Ti2MoC2 [C2/m, monoclinic] was studied in r2SCAN, where its B_0 equals 196 GPa. Within r2SCAN, Fe7Al12 [P-1, triclinic] is found to have a rigidity modulus of 74 GPa and a Young's modulus of 186 GPa.